Simulation summary

r²SCAN run on HfTaRe in Imma finished: formation energy = -0.40 eV atom⁻¹
HSE06 run on CaSnSe2 in R-3m finished: calculated direct band gap = 1.44 eV